At the r2SCAN+rVV10 level, a (211) slab of pyrochlore Gd$_{2}$Hf$_{2}$O$_{7}$ shows a surface formation energy of 2.10 J/m^2. According to B3LYP, Al26 In1 P27 (F$\bar{4}$3m, #216) has a calculated band gap including spin-orbit coupling of 2.95 eV, a calculated density of 2.40 g/cm³ and a ΔE vs. competing phases of 4 meV per atom. According to r²SCAN, Al2 Co1 F9 (P$\bar{3}$m1, #164) has a net spin moment of 0.00 μ_B/atom. According to LDA, Ir1 Si1 Zr1 (Pnma, #62) has a calculated density of 11.13 g/cm³, a ΔE vs. competing phases of -120 meV per atom and a DOS at the Fermi level of 0.60 per eV per atom. At the r²SCAN level, a (210) slab of As4 Hf1 Ta4 (I4/m, #87) shows an electron work function of 4.09 eV. According to r2SCAN+rVV10, K3Cu3As2 (R-3m) has a calculated band gap E$_{g}$ of 1.36 eV. At the HSE06 level, Ag2 Cu1 S4 Sb1 (Pmn2$_{1}$, #31) shows a V/N of 22.8 Å^3/atom. According to RPBE, a (110) slab of chalcopyrite ZnGeSb$_{2}$ (remark: relaxed again to a volume 9% larger than its try's) has a ΔE_N (RPBE) of 1.59 eV. At the r2SCAN+rVV10 level, P2 Sr2 Zn1 (Cmc2$_{1}$, #36) shows a V/N of 25.0 Å^3/atom. According to r²SCAN, N4 Y3 Zr1 (Cmmm, #65) has an elongation of the Wulff shape of 1.03, a particle flatness (Wulff model) of 1, a Wulff-averaged surface energy of 1.225 J/m^2, an energy of formation of a 5 nm nanocrystal of -1.812 eV atom⁻¹ and a particle sphericity from the Wulff construction of 0.81. At the r²SCAN level, Sc2TiN (Immm) shows a calculated density of 3.71 g/cm³, a ΔE vs. competing phases of 65 meV per atom, an energy of cohesion of 5.42 eV atom⁻¹ and a DOS at the Fermi level of 0.66 per eV per atom. At the revTPSS level, Ge64 Pd1 (R$\bar{3}$m, #166) shows a V/N of 22.9 Å^3/atom. At the r2SCAN+rVV10 level, the (0001) surface of InTa2Se4 (P63/mmc) shows a surface formation energy of 0.21 J/m^2. According to r2SCAN+rVV10, a (001) slab of Cu1 In3 P2 S2 (P$\bar{4}$m2, #115) has an electron affinity χ from a semilocal functional of 4.87 eV and a semilocal IP of 5.18 eV. At the r2SCAN+D4 level, a (001) slab of I4 Li1 Y1 (P2/m, #10) shows a surface formation energy of 0.07 J/m^2. At the r²SCAN level, a (100) slab of Fe4 Si7 Ta4 (I4/mmm, #139) shows a r²SCAN adsorption energy of H of -1.02 eV, an OH adsorption energy using the regularized-restored SCAN (r²SCAN) functional of -1.467 eV and a r2SCAN adsorption energy of H relative to that of OH of 0.45 eV. At the r²SCAN level, a dilute Zn impurity in C1 V2 (P$\bar{3}$m1, #164) shows a ΔH$_{sol}$(Zn on V site) of 2.22 eV, a ΔH$_{sol}$(Zn on V site) at saturation of 2.27 eV, a change in supercell volume on replacing one vanadium atom with zinc of 1.7 Å3 and a Zn–vacancy binding energy for Zn on the V site of 1.41 eV. At the r²SCAN level, As1 Ru1 Se1 (P2$_{1}$/c, #14) shows a net spin moment of 0.00 μ_B/atom. At the r2SCAN+rVV10 level, S2 Sc4 Tl1 (Cmcm, #63) shows a net spin moment of 0.00 μ_B/atom. According to r²SCAN, N3 Ti1 Zr2 (Immm, #71) has a bulk modulus K of 265 GPa. According to r²SCAN, Sc2 Si2 Tc1 (P4/mbm, #127) has a formation energy of -0.82 eV atom⁻¹. At the PBEsol level, a (041) slab of Al3 La2 Pd4 (Cmce, #64) shows a surface formation energy of 1.28 J/m^2. At the r2SCAN+rVV10 level, the point defect $\mathrm{F_{i}}$ in ordered Cd$_{0.5}$Zn$_{0.5}$Te (I$\bar{4}$2d, #122) (remark: may include the filling of a band) shows a binding energy (BE) of one additional F atom of 1.99 eV. According to HSE06, Cu4 Li2 S3 (C2/m, #12) has a calculated E$_{g}$^dir of 0.95 eV. According to r²SCAN, Cu4 Mn1 Pd3 (Pmm2, #25) has a formation energy of -0.20 eV atom⁻¹. According to r²SCAN, As2 Ca1 Ni1 (Cmcm, #63) has a net spin moment of 0.00 μ_B/atom. According to r²SCAN, SrCa5O6 (P-3m1) has a net spin moment of 0.00 μ_B/atom. According to r²SCAN, a (331) slab of half-Heusler MnAuSn has a surface formation energy of 1.01 J/m^2. At the band alignment in G0W0 (on r2SCAN's bands) level, a (010) slab of O7 S1 Te2 (Pmn2$_{1}$, #31) shows an E$_{vac}$ − E$_{VBM}$ at the G0W0 level of 9.84 eV and an electron affinity χ at the G_0W_0 level of 4.06 eV. At the r2SCAN+rVV10 level, Al1 Cu1 Hg2 Te4 (I$\bar{4}$, #82) shows a calculated E$_{g}$^dir of 0.49 eV. At the r2SCAN+rVV10 level, Ba2 Bi4 Cd3 (Cmce, #64) shows a formation energy of -0.60 eV atom⁻¹. According to the study of adsorption in HSE06+D4 (starting from r2SCAN's structures), a (201) slab of Bi2 Ca1 Pd3 (C2/m, #12) has a S* adsorption energy ΔE$_{ads}$ (hybrid DFT, HSE06+D4) of -1.39 eV.